First-principles data

3C-SiC (space group F-43m), Sb on Si's site
functional: HSE06
remark: further charges may be stable
(+/0) CTL below the CBM: 0.04 eV

Si$_{2}$ON$_{2}$ (disilicon dinitride oxide) (space group Cmc2$_{1}$), arsenic-for-oxygen substitution ($\mathrm{As_{O}}$)
functional: r2SCAN with HSE06 band edges
(2+/+) CTL below the CBM: 6.12 eV
(+/0) CTL above the VBM: 1.41 eV
(+/0) CTL below the CBM: 5.19 eV
(0/-) CTL above the VBM: 3.24 eV
(0/-) CTL below the CBM: 3.37 eV

PoO2 (space group Fm-3m), interstitial Li
functional: r2SCAN with HSE06 band edges
(+/0) CTL below the CBM: 0.00 eV

rutile tin dioxide, arsenic-for-tin substitution ($\mathrm{As_{Sn}}$)
functional: r2SCAN with HSE06 band edges
(+/0) CTL below the CBM: 0.02 eV

fergusonite lutetium niobate (space group C2/c), vacancy on the lutetium sublattice ($\mathrm{V_{Lu}}$)
functional: r2SCAN with HSE06 band edges
remark: further charges may be stable
(-/3-) CTL below the CBM: 3.90 eV